AsO₂ (space group No. 62), temperature: 300 K by r2SCAN+rVV10 → median mean free path of heat carriers 9.2 nm, median group velocity of heat-carrying phonons 2.2 km/s, thermal-conductivity-weighted median phonon lifetime 4.3 ps
CaTeO4 (space group Pbcn), electrons by HSE06 + spin-orbit coupling → Seebeck coefficient at 900 K and a carrier concentration of 1e+18 cm⁻³ -564 μV K⁻¹, Seebeck coefficient at 900 K and a carrier concentration of 1e+19 cm⁻³ -367 μV K⁻¹, Seebeck coefficient at 900 K and a carrier concentration of 1e+20 cm⁻³ -181 μV K⁻¹, Seebeck coefficient at 900 K and a carrier concentration of 1e+21 cm⁻³ -52 μV K⁻¹